Computed values

| formula | symmetry | system | method | remark | result |
|---|---|---|---|---|---|
| (0001) face of hexagonal-phase La$_{2}$O$_{3}$ after hydroxylation, with OH at an areal density of 10.0 nm⁻² | - | O atom (in C3H7AlO; bonded to C and Al) of the adsorbed product of the step O-H* + O-AlMe(OiPr)* → (O)2Al(OiPr)* + CH4 (earlier: AlMe2(OiPr) monomer binds at O-H and loses Me as CH4), adsorption density 0.83 nm⁻² | PBEsol ΔSCF on r²SCAN+rVV10 geometries | its lab check passed, but had no case like this; one of several forms of this termination; the surface is metastable, as it has a lower form; the product may have lower forms; a little less sure, as it converged slowly | O 1s core-level binding energy (CLBE, from the surface's pre-adsorption vacuum level, aligned to one measured peak) 535.05 eV |
| chlorinated m-HfO$_{2}$($\bar{1}$11) with 2.3 singly coordinated and 6.9 bridging Cl per nm² | - | recoil ejection of HfCl3 from the surface, collective outward surface-normal recoil of 17.21 eV on HfCl$_{3}$ with its co-shared ligands, 4 Hf-O and 5 Cl-Hf substrate bonds, Hf 2.16 Å below the highest atom, 1.31 nm² cell, 0 K, one trajectory | r²SCAN molecular dynamics | may be off, as the trajectory didn't conserve energy well | restoring force on HfCl$_{3}$ at 15.9 fs 6.78 eV/Å; restoring force on HfCl$_{3}$ at 32.57 fs 5.47 eV/Å; restoring force on HfCl$_{3}$ at 52.89 fs 3.78 eV/Å; restoring force on HfCl$_{3}$ at 73.44 fs 4.42 eV/Å; restoring force on HfCl$_{3}$ at 97.57 fs 3.53 eV/Å; restoring force on HfCl$_{3}$ at 124.53 fs 3.15 eV/Å |
| HI adsorbed on Ru(0001) precovered with 1.3 cod per nm² | - | 1.59 nm² cell, cod: 1,5-cyclooctadiene | r²SCAN+rVV10//rev-vdW-DF2 | the same calculation in rev-vdW-DF2 missed its lab check on clean surfaces | chemisorption or physisorption energy (negative if bound) -0.86 eV |
| Mo at the Σ3 (111)[1-10] symmetric tilt grain boundary in bcc W | - | one solute atom per 0.70 nm² | PBEsol | the same calculation in r2SCAN missed its lab check | E$_{seg}$ at the most favorable segregation site, relative to a substitutional site in bulk W (negative if bound) -0.11 eV |
| CCHCHCHCC* → CHCHCHC* + C2* on the Si-terminated TiSi(210) surface (b < c < a) | - | - | harmonic transition-state theory on rev-vdW-DF2 | this method missed its lab check on barriers; a much lower path may exist | log10(k$_{f}$/s⁻¹) at 200 °C -3.0; log10(k$_{f}$/s⁻¹) at 300 °C -0.2; log10(k$_{f}$/s⁻¹) at 400 °C 1.8; log10 of the reverse rate constant in s⁻¹ at 300 °C, per site at unit coverages -0.2 |
| wurtzite GaN containing 33.3 at.% lutetium relative to total cations | - | film orientation (0001), -2% biaxial strain, single quasi-random Ga$_{32}$Lu$_{16}$N$_{48}$ supercell, lowest unconstrained path located for switching 48 formula units | r2SCAN | not checked against measurements | polarization switching barrier 70.4 meV per formula unit |
| I-doped In$_{2}$O$_{3}$ (Ia-3, 4.17% of O sites substituted, 1.9×10²¹ cm⁻³) | - | without spin-orbit coupling, periodic arrangement of neutral dopant atoms, undoped bulk r2SCAN cell dimensions | r2SCAN | not checked against measurements | calculated mean energy of the second-lowest impurity band in the gap relative to the VBM 0.60 eV; calculated bottom of the second impurity band from the bottom of the gap, referenced to the valence band maximum 0.55 eV; calculated second-lowest in-gap impurity-band top, E − E$_{VBM}$ 0.65 eV; fractional occupancy of the second-lowest impurity band within the band gap 100 %; I-projected weight of the second-lowest impurity band within the bandgap 25 %; projection onto I's neighbours of the second-lowest in-gap impurity band 4 % |
| amorphous InGaZnO4 with 6.9 OH per nm² | - | surface O atom (bonded to H and In, and to Pt of the adsorbate; level with the adsorbate-free surface's top heavy atom) beside intact adsorbed Pt(MeCp)Me3, coverage 0.86 per nm² | r²SCAN on r²SCAN+rVV10 geometries | one small patch, and a learned potential made the glass; the surface is metastable, as it has a lower form; partly dissociated, with a bond stretched by over 18%; a bond of the surface opens | ground-state partial charge on O from Bader analysis -1.24 e; q$_{Bader}$(O) with the core hole (hole charge included) -1.05 e |
| anatase TiO2 with 4 P for Ti and 1 Ti vacancy in 16 formula units | - | lowest arrangement found, stress-free, space group P1, the ideal anatase cell's axes a ≤ b | r²SCAN+rVV10 | this method missed its lab check | soft-mode frequency along the a axis 425 1/cm; frequency of the b-polarised soft phonon 66 1/cm; soft-mode frequency (E ∥ c) 410 1/cm; relative contribution of the soft mode to the lattice dielectric constant along a 0.10; ratio of the soft-mode dielectric strength to the ionic permittivity along b 0.11; Δε$_{soft}$/ε$_{ion}$ along c 0.06 |
| cubic hafnium carbide | #225 | F trapped at a vacancy of C, fluorine with 6 Hf in its first coordination shell | r2SCAN | rough, from a coarse k-mesh | trace of the relaxation volume tensor 2.3 Å3 |
| luzonite Ga$_{0.75}$Al$_{0.25}$As | #215 | substitutional cobalt impurity at the gallium site, chemically ordered alloy | DD-RSH-CAM | this charge state isn't settled | nearest-neighbour distance d$_{NN}$ of Co (neighbour: As), charge -1 2.47 Å; off-center distance of the Co dopant, charge state -1 0.00 Å |
| tetragonal zirconium silicate | #141 | vacant oxygen site, spin-polarized, total moment 1 μB at charge state -1 and 0 μB at charge state -2, not the lowest-energy structure but a metastable one at charge state -1 | DD-r²SCAN | the spin is unsure; a lower electronic state was found | total mass-weighted distortion ΔQ (-1/-2) 2.71 amu^½ Å; peak atomic displacement for the -1/-2 charge-state pair 0.25 Å |